Cleavage on the (10-10) plane of TaN (space group P-62m) (ε-phase structure, cut between atomic planes 1.50 Å apart, with Ta and N outermost on one side and Ta on the other) was studied in r2SCAN+rVV10 on r2SCAN geometries (remark: not checked against measurements; r2SCAN probably overstates the clean faces' magnetism; may depend on the slab's thickness), where its relaxed W_sep (1×1 cell, total for the two surfaces) equals 7.19 J m-2. Brittle cleavage parallel to the (0001) crystallographic plane of AuSn (space group No. 194) (isostructural with NiAs, split between atomic planes initially 1.40 Å apart, exposing Sn on one face and Au on the opposite face) was studied in RPBE on rescaled r2SCAN geometries (remark: not checked against measurements; the clean faces are a reconstruction, which may need heat to form), where its relaxed W_sep (1×1 cell, total for the two surfaces) equals 0.868 J m-2. Within PBEsol on rescaled r2SCAN geometries, (110) cleavage with H occupying interstitial sites on the fracture plane in Nb (space group No. 229) (3.24 H atoms/nm² (1 per 4 primitive surface cells), charge-neutral supercell, cleaved between atomic layers 2.34 Å apart) (remark: not checked against measurements) is found to have a relaxed cleavage energy (sum over both faces) of 4.38 J m-2. Cleavage along a (100) plane doped with Fe at Mo sites in Mo (space group No. 229) (2.52 Fe atoms/nm² (1 per 4 primitive surface cells), charge-neutral supercell, cleaved between atomic layers 1.58 Å apart) was studied in r2SCAN+rVV10 on r2SCAN geometries (remark: not checked against measurements; not fully relaxed; r2SCAN probably overstates the clean faces' magnetism), where its relaxed cleavage energy (sum over both faces) equals 7.09 J m-2. Cleavage through a sheet of interstitial H in the (111) plane of Ir (space group Fm-3m) (7.82 H per nm² or 1 per 2 primitive cells of the plane, neutral cell, cut between atomic planes 2.22 Å apart) was studied in PBEsol on rescaled r2SCAN geometries (remark: not checked against measurements), where its relaxed cleavage energy (sum over both faces) equals 3.54 J m-2. Brittle cleavage parallel to the (11-20) crystallographic plane of Re (space group No. 194) (cleaved between atomic layers spaced 1.38 Å apart) was studied in PBEsol on rescaled r2SCAN geometries (remark: not checked against measurements; in r2SCAN the structure is unstable, or nearly so, even before it's strained), where its relaxed W_sep (1×1 cell, total for the two surfaces) equals 7.03 J m-2, its rigid decohesion energy (sum over both surfaces, no relaxation) equals 8.04 J m-2 and its critical stress σ_c for rigid cleavage, estimated at the r²SCAN peak-stress opening equals 46.6 GPa. Within r2SCAN+rVV10 on r2SCAN geometries, cleavage along a (111) plane doped with Ni at Au sites in Au (space group No. 225) (3.39 Ni atoms/nm² (1 per 4 primitive surface cells), charge-neutral supercell, cleaved between atomic layers 2.38 Å apart) (remark: not checked against measurements) is found to have a relaxed cleavage energy (sum over both faces) of 2.65 J m-2. Within r²SCAN, cleavage on the (100) plane of BN (space group F-43m) (cut between atomic planes 0.90 Å apart, with B outermost on one side and N on the other) (remark: not checked against measurements; may depend on the slab's thickness) is found to have a relaxed W_sep (1×1 cell, total for the two surfaces) of 18.19 J m-2, a rigid decohesion energy (sum over both surfaces, no relaxation) of 18.91 J m-2 and a rigid separation energy per cut bond of 3.85 eV. Within PBEsol on rescaled r2SCAN geometries, brittle cleavage parallel to the (10-10) crystallographic plane of InP (space group No. 186) (hexagonal wurtzite, split between atomic layers originally 2.41 Å apart, In and P in both surface layers) (remark: not checked against measurements) is found to have a relaxed W_sep (1×1 cell, total for the two surfaces) of 1.204 J m-2, a rigid decohesion energy (sum over both surfaces, no relaxation) of 1.943 J m-2 and a critical stress σ_c for rigid cleavage, estimated at the r²SCAN peak-stress opening of 13.5 GPa. Within r2SCAN+rVV10 on r2SCAN geometries, cleavage on the (11-20) plane of IrAl3 (space group P63/mmc) (Na3As-type structure, cut between atomic planes 2.13 Å apart, with Ir and Al outermost on both sides) (remark: not checked against measurements) is found to have a relaxed W_sep (1×1 cell, total for the two surfaces) of 3.06 J m-2, a rigid decohesion energy (sum over both surfaces, no relaxation) of 3.55 J m-2 and a critical stress σ_c for rigid cleavage, estimated at the r²SCAN peak-stress opening of 26.0 GPa. Within r²SCAN, brittle cleavage parallel to the (01-12) crystallographic plane of SiO2 (space group No. 152) (α-quartz, cleavage plane in a 0.23 Å gap between layers, leaving one O-terminated and one Si-terminated face) (remark: not checked against measurements; a lower magnetic state may have been missed; may depend on the slab's thickness; the slab may have begun to change phase, so it may depend on the thickness; the clean faces are a reconstruction, which may need heat to form; the indices depend on the axes' setting, which may be turned 180° about c from the usual one) is found to have a relaxed W_sep (1×1 cell, total for the two surfaces) of 2.65 J m-2. Brittle cleavage parallel to the (210) crystallographic plane of ZrC (space group No. 225) (zirconium and carbon in the top layer of each fracture surface, split between planes spaced 1.05 Å apart) was studied in RPBE on rescaled r2SCAN geometries (remark: not checked against measurements), where its relaxed W_sep (1×1 cell, total for the two surfaces) equals 4.37 J m-2, its rigid decohesion energy (sum over both surfaces, no relaxation) equals 5.28 J m-2 and its critical stress σ_c for rigid cleavage, estimated at the r²SCAN peak-stress opening equals 33.4 GPa.